compound; case; theory; remark; ΔE(9→3) under a dimer row, negative when favorable [eV]; segregation energy from the ninth to the fourth atomic layer (between the dimer rows), negative if favourable [eV]
clean Sb-terminated Si(001)-(2×1); neutral Te atom on Si's site, 2.36 nm² cell; HSE06-D3(BJ)//r²SCAN+rVV10; "r2SCAN+rVV10 missed its lab check; includes a rearrangement of the surface; its electronic state is in doubt"; -0.38; -0.26